BEEF-vdW gives RaBe₂AsP in Cmcm, No. 63 a calculated Eg of 0.46 eV.
PET-MAD-S 1.6 (machine-learned potential) predicts that SrCuGe in P6₃/mmc, No. 194 has a lowest optical phonon frequency at Γ (imaginary shown as negative) of 71.75 1/cm.
MACE-MPA-0 (machine-learned potential) predicts that SrMgZn₂Al₂ in P3̄m1, No. 164 has a lowest optical phonon frequency at Γ (imaginary shown as negative) of 73.58 1/cm.
HSE06 predicts that BaAl2O4 in P6322 has a calculated Eg of 5.60 eV. In the lab, BaAl2O4 (P63) shows a band gap of 5.8 eV (approximate).